First-principles data

crystal  symmetry  system  theory  remark  surface energy [J/m2]
cubic Bi3In5O12  #230  (1 1 0)-oriented surface  r²SCAN  perhaps lowered by a distortion  0.92
triclinic K2GeSe3  #2  (1 0 1)-oriented surface  r2SCAN+rVV10  -  0.21
trigonal Hf6CN2  #162  (3-1-21)-oriented surface  r²SCAN  -  2.05
orthorhombic LaTiO3  -  (0 1 0)-oriented surface  r²SCAN  -  1.38
DyMnFe  Imma  (101) surface  r²SCAN  -  1.53
YNi5B2  Immm  (100) surface, no spin  r²SCAN  -  2.25
monoclinic Ti4V3  #11  (2 1 1)-oriented surface  r²SCAN  -  2.09
rhombohedral FeCo5Al4  #166  (0001)-oriented surface  r²SCAN  -  2.51
orthorhombic GaAl2P3  #44  (0 1 1)-oriented surface  r²SCAN  may be polar  1.23
perovskite ScCrO3  -  (0 2 1)-oriented surface  r²SCAN  -  1.90
tetragonal Ta2B  #140  (3 3 2)-oriented surface  r²SCAN  -  3.41
rhombohedral Pr4N3  #166  (01-18)-oriented surface  r²SCAN  -  0.82